We ran r2SCAN on Sm4RhTl [F-43m] and found that its mass per unit volume is 9.00 g/cc, its energy relative to the most stable decomposition products is -7 meV atom⁻¹ and its Fermi-level density of states is 0.71 per eV per atom.
We ran r2SCAN with spin-orbit coupling on HgZn2Te3 [Cc] and found that its linear spin-splitting coefficient at the conduction band minimum (r2SCAN) is 0.07 eV Å, its r2SCAN Rashba fraction of the CBM spin texture is 14 %, its proportion of conduction band edge spin polarization along one axis, r2SCAN meta-GGA is 77 %, its overall proportion of CBM spin polarization along one axis from r2SCAN is 77 % and its valley splitting energy at the top of the valence band with the r2SCAN meta-GGA is 0.000 meV.